Calculated properties

InGaZnO4 (space group P2/m), Ga on Zn's site next to a vacancy of O, with its cations ordered, on the O site with 3 In + 1 Zn neighbours at a mean 2.12 Å, net spin 0 μB at charge +3 and 1 μB at charge +2 by HSE06 (remark: one charge is never the lowest (negative U); the pair isn't bound at some charges) → (3+/2+) defect level above the top of the valence band 2.42 eV, (3+/2+) defect level below the bottom of the conduction band 0.60 eV
4H-silicon carbide, F_C–V_Si pair, on the hexagonal site of Si and the quasi-cubic site of C, net spin 1 μB at charge -2 and 0 μB at charge -3, in a metastable form at charge -3 by HISS (remark: this method missed its lab check) → (2-/3-) defect level above the top of the valence band 3.27 eV, (2-/3-) defect level below the bottom of the conduction band 0.41 eV
wurtzite gallium nitride (space group P6_3mc), point defect As_Ga, in its lowest form at each charge by HSE06 (remark: not checked against measurements) → (2+/0) defect level above the top of the valence band 2.73 eV, ∂(ε(+2/0) − E_VBM)/∂P 17 meV/GPa, pressure dependence of the (+2/0) level depth below E_C, d(E_C − E_T)/dP 21 meV/GPa
monoclinic hafnium oxide, C_O–H_i pair, in its lowest form at each charge by r2SCAN (remark: not checked against measurements) → (3+/+) defect level above the top of the valence band 1.73 eV, ∂(ε(+3/+1) − E_VBM)/∂P -7 meV/GPa, pressure dependence of the (+3/+1) level depth below E_C, d(E_C − E_T)/dP 12 meV/GPa
nitrogen substituting for oxygen in amorphous indium zinc oxide with In:Zn = 2:1, at an O site originally bonded to Zn at 1.87 Å, In at 2.04 Å, Zn at 2.05 Å by HSE06 (remark: a learned potential made the glass; not checked against measurements, and a related check on crystals missed; one site in one model) → (+/-) defect level above the top of the valence band 1.67 eV
diamond cubic silicon, point defect I_Si by G0W0@r²SCAN + r²SCAN relaxation energies (remark: not converged with the cell's size; not checked against measurements) → (2+/+) defect level above the top of the valence band 0.53 eV, (+/0) defect level above the top of the valence band 1.02 eV
3R-molybdenum disulfide, point defect Zr_Mo by r²SCAN+rVV10 with HSE06 band edges (remark: less sure for a partly filled d or f shell) → (-/2-) defect level above the top of the valence band 0.72 eV, (-/2-) defect level below the bottom of the conduction band 0.71 eV
As-for-S substitution in a freestanding 1T-phase ZrS2 monolayer by HSE06 (remark: one charge is never the lowest in HSE06 (negative U); such values missed their lab check) → (+/0) defect level above the top of the valence band 1.08 eV, (+/0) defect level below the bottom of the conduction band 0.97 eV, charge-state transition energy E(+1/0) on the absolute vacuum scale -6.03 eV, (0/-) defect level above the top of the valence band 0.90 eV, (0/-) defect level below the bottom of the conduction band 1.16 eV, charge-state transition energy E(0/-1) on the absolute vacuum scale -6.21 eV